| Compound | Symmetry | Method | Result |
|---|---|---|---|
| Y2NiIr | #11 | r2SCAN | reflectance (450 nm) 56 %; reflectance (550 nm) 59 %; reflectance (633 nm) 59 %; reflectance (650 nm) 59 % |
| Ba3CaY3Te8 | #166 | r2SCAN+rVV10 | colour CIELAB (L*) 55; colour CIELAB (a*) 1; colour CIELAB (b*) -13; colour CIELAB (C*) 13 |
| Cs3WCl2F6 | C2/m | r2SCAN+U | electrons per atom (filled shells, F 2p) 5.5; band centre from the valence band top (filled shells, F 2p) -4.93 eV |
| CdIn2GeN4 | #121 | r2SCAN | hole mass (in the ab plane) 1.1 m_e; hole mass (along c) 0.70 m_e |
| Ca2Ir2Zn | #71 | r2SCAN | elastic constant (C44) 27.8 GPa; elastic constant (C55) 34.7 GPa; elastic constant (C66) 54.6 GPa |
| LaMnGe2 | #11 | r2SCAN | resistivity times mean free path along worst axis 36.8 ×10⁻¹⁶ Ω m² |
| Mg4MnAu5 | #123 | r2SCAN | sizes of spin moments (with spin-orbit coupling, Mn) 4.22 μB |
| C20H26N4O6S2 | P-1 | r2SCAN+rVV10 | nearest neighbours (H–O) 1.00 Å; nearest neighbours (H–N) 1.03 Å; nearest neighbours (C–H) 1.08 Å; nearest neighbours (C–O) 1.25 Å; nearest neighbours (C–N) 1.29 Å; nearest neighbours (C–C) 1.38 Å |
| Cs2AgCdF6 | #139 | r2SCAN | mean Bader charge (Cs) 0.92 e; mean Bader charge (Ag) 1.24 e; mean Bader charge (Cd) 1.50 e; mean Bader charge (F) -0.76 e |
| Mg6Ag5Bi | #71 | r2SCAN | mean Bader charge (Mg) 1.55 e; mean Bader charge (Ag) -1.56 e; mean Bader charge (Bi) -1.49 e |
| LaNi4Cu | #65 | r2SCAN | permittivity at 633 nm (ε1) -5.2; permittivity at 633 nm (ε2) 25 |
| Rb3TaS4 | #62 | r2SCAN+rVV10 | energy of formation -1.50 eV/atom |